Computed values

[RPBE] fcc Ir(111) / 7 atomic planes of Ta-terminated WC-type TaN(0001) / fcc Ir(111) junction, layers named in order from the bottom, domain matching 16:13:16 in surface cells, strain within 1.8%, close-packed rows offset in azimuth by 14° then 14° relative to the preceding layer, one lead twinned relative to the other (remark: the same calculation in r2SCAN missed its lab check; an idealized interface): Wad between the TaN and the upper Ir = 5.21 J/m^2
[r²SCAN+rVV10 on rescaled r²SCAN geometries] RhAl (space group Pm-3m), F trapped at a vacancy of Rh, F next to 2 Al, including the vacancy's formation, F taken from HF with release of H2, removed Rh referred to the pure element (remark: not checked against measurements): solution energy E_sol excluding zero-point energy = 2.85 eV, energy of solution corrected for zero-point vibrations using r2SCAN frequencies = 2.77 eV
[harmonic transition-state theory on optB88-vdW//rev-vdW-DF2] dissociation of adsorbed CH3OH into adsorbed CH2OH and H on the Co/Si-terminated CoSi(100) surface (remark: the same calculation in rev-vdW-DF2 missed its lab check on barriers): log10 k_fwd (s⁻¹) at 200 °C = 3.2, log10 k_fwd (s⁻¹) at 300 °C = 4.9, log10 k_fwd (s⁻¹) at 400 °C = 6.1, log₁₀(k_−1/s⁻¹), reverse step, per site with θ = 1 for each reacting adsorbate, T = 300 °C = 8.7, log10 of the reaction probability per incident gas molecule at 300 °C = -4.4
[ωB97X-D3(BJ)] gaseous SiH3(dmp), name: (3-dimethylaminopropyl)silane: zero-point vibrational energy = 5.313 eV